First-principles data

GGA-PBEsol predicts that trigonal BaLaAg₂Sn₂ [P3̄m1, #164] has a ρ0λ within the basal plane of 28.32 10⁻¹⁶ Ω m², a product of resistivity and electron mean free path along the c direction of 53.12 10⁻¹⁶ Ω m², a Poisson's ratio (Hill) of 0.257, a vL (polycrystal) of 3.504 km/s, a transverse sound velocity vt of the polycrystalline aggregate of 2.004 km/s and a Debye temperature (elastic) of 218.0 K.